{"formula": "Sr7Sn(BO3)6", "sg": "R-3", "xc": "r2SCAN shifted to the HSE06 gap", "n⊥c (λ = 589 nm)": 1.72, "index of refraction along c at a wavelength of 589 nm": 1.71}